Calculations on Pb_Si (next to 4 Hf and 4 Si) in C49 HfSi2 (doped with 5% lead) with DFT (r2SCAN) yield a DOS near EF (about ±0.4 eV) of 0.256 states/eV per atom.
Calculations on Lu_Hf in HfZr3STe7 [P3m1, #156] (site fraction 1/4) with HSE06+D3(BJ) yield a DOS near EF (about ±0.4 eV) of 0.157 states/eV per atom.
With BEEF-vdW, we obtain for P_Se in CaCu2Sb2O4Se2 [P-1, #2] (site fraction 1/8) (remark: doubtful: it includes the strain energy of another functional's geometry) a substitution energy of 1.0 eV.
Calculations on the (11-20) surface of LaAuCu2 [R3m] (8.6 Å film) with DFT (r2SCAN) yield a surface energy per unit area of 1.1 J m⁻².
Calculations on Si_Al (site 2 of 2) in Al4TiGeO10 [Amm2, #38] (doped with 12.5% silicon) with DFT-PBEsol yield a total spin magnetic moment of the cell of 1 μB and a largest atomic spin magnetic moment of 0.414 μB.
With HSEsol, we obtain for V_Zr (q = 0) in Sc4ZrAg3 [P4/mmm, #123] (supercell of 32 atoms) a DOS near EF (about ±0.4 eV) of 0.791 states/eV per atom.
With DFT (r2SCAN), we obtain for NaBGeO4 [I-4, #82] a formation enthalpy of -2.2 eV per atom.
Calculations on Ta4VPd [Amm2, #38] with DFT (LDA) yield a DOS near EF (about ±0.4 eV) of 0.955 states/eV per atom.